Computed values

[HSE03] rutile VO2 (space group P42/mnm), Ru substituting for V, 12.5% Ru (remark: doubtful): net spin moment of the cell = 5 μB, largest spin moment on one atom = 1.431 μB
[GGA-PBEsol] K3BAs2 (space group #15), Te_As, 1 of 8 replaced: net spin moment of the cell = 1 μB, largest spin moment on one atom = 0.208 μB
[LDA] wurtzite InAs (space group P63mc), Se substituting for In, 1 in 18 (remark: doubtful): net spin moment of the cell = 0.000 μB, largest spin moment on one atom = 0.000 μB
[LDA] In5AlN5As (space group #156), Va_In× (site 4 of 5), 36-atom host supercell (remark: doubtful: the moment doesn't fit the electron count, so bands are partly filled on this k-mesh): net spin moment of the cell = 0.520 μB, largest spin moment on one atom = 0.058 μB
[r²SCAN] Ba2CaUO6 (space group P21/c), neutral U vacancy, 40-atom cell: net spin moment of the cell = 6 μB, largest spin moment on one atom = 0.855 μB
[r²SCAN] glaserite-type K3ScV2O8, Ba_K (12-fold site), 16.7% Ba doping: net spin moment of the cell = 1 μB, largest spin moment on one atom = 0.268 μB
[r²SCAN] beta-Ga2O3 (space group C2/m), Fe substituting for Ga (6-fold site), 1 in 16: net spin moment of the cell = 5 μB, largest spin moment on one atom = 4.047 μB
[WC] rhombohedral KNbO3 (space group R3m), In substituting for Nb, 1 in 7 (remark: doubtful): net spin moment of the cell = 1.938 μB
[GGA-PBEsol] MgNi4O8 (space group #166), N_O (3-fold site), 12.5% N doping: net spin moment of the cell = 1 μB, largest spin moment on one atom = 0.784 μB
[OFR2] ScSbNi2O6 (space group R3), Ge substituting for Ni (site 2 of 2), 1 in 8: net spin moment of the cell = 2 μB, largest spin moment on one atom = 1.535 μB
[LDA] ordered InSe0.75S0.25 (space group #186), As_S, 1 of 6 replaced (remark: doubtful): net spin moment of the cell = 0.000 μB, largest spin moment on one atom = 0.000 μB
[r²SCAN+D3(BJ)-ATM] NaBiF6 (space group #148), Va_Na×, 32-atom host supercell: net spin moment of the cell = 1 μB, largest spin moment on one atom = 0.116 μB
[optB86b-vdW] Al2B5N7 (space group #8), Cd_Al, 1 of 6 replaced: net spin moment of the cell = 0.999 μB, largest spin moment on one atom = 0.161 μB
[GGA-PBEsol] FeSeO4 (space group #31), N_O (site 1 of 3), 6.25% N doping (remark: not the ground state): net spin moment of the cell = 17 μB, largest spin moment on one atom = 3.565 μB
[GGA-PBEsol] Ra2MgSb2 (space group #72), Sb_i×, 30-atom host supercell (remark: doubtful): net spin moment of the cell = 0.248 μB, largest spin moment on one atom = 0.067 μB
[GGA-PBEsol] Pb2HfSnO6 (space group #146), Ga_Pb (site 1 of 2), 1 of 6 replaced: net spin moment of the cell = 1.001 μB, largest spin moment on one atom = 0.392 μB
[GGA-PBEsol] Na2LiRhH6 (space group #225), Mg_Li, 1 of 4 replaced (remark: doubtful): net spin moment of the cell = 0.467 μB, largest spin moment on one atom = 0.061 μB
[optB88-vdW] Ag2Al2Se3Te (space group C2), Sb substituting for Te, 1 in 4: net spin moment of the cell = 1 μB, largest spin moment on one atom = 0.452 μB
[r²SCAN] perovskite KVF3 (space group Pm-3m), Rb substituting for K, 1 in 8 (remark: not the ground state): net spin moment of the cell = 24 μB, largest spin moment on one atom = 2.416 μB
[TASK] SrGe2O5 (space group #15), Rb_Sr, 1 of 4 replaced: net spin moment of the cell = 1 μB, largest spin moment on one atom = 0.637 μB
[r²SCAN] wolframite-type NiMoO4 (space group P2/c), Ta substituting for Ni, 1 in 4 (remark: not the ground state; doubtful): net spin moment of the cell = 3 μB, largest spin moment on one atom = 1.578 μB
[GGA-PBEsol] Li3SbNi2O6 (space group #12), Va_Ni×, 36-atom host supercell: net spin moment of the cell = 8 μB, largest spin moment on one atom = 1.510 μB
[GGA-PBEsol] LaHfNO2 (space group #24), Va_N×, 30-atom host supercell (remark: doubtful: the moment doesn't fit the electron count, so bands are partly filled on this k-mesh): net spin moment of the cell = 0.735 μB, largest spin moment on one atom = 0.069 μB
[r²SCAN] Mg6NiO8 (space group #225), Mg_i×, 30-atom host supercell: net spin moment of the cell = 2 μB, largest spin moment on one atom = 0.909 μB